Calculated properties

- W(CO)6 adsorbed on fluorinated wurtzite ZnO(10-10), with 11.9 F per nm², coverage 0.75 per nm², intact: rev-vdW-DF2//r2SCAN+rVV10 (remark: not checked against measurements; the surface is metastable, as it has a lower form) adsorption energy (negative if bound) -0.45 eV
- CH3CHCH3 adsorbed on Si-terminated NiSi2(111): r2SCAN+rVV10//rev-vdW-DF2 (remark: the same calculation in rev-vdW-DF2 missed its lab check) formation energy (against CH4(g) and H2(g)) 1.05 eV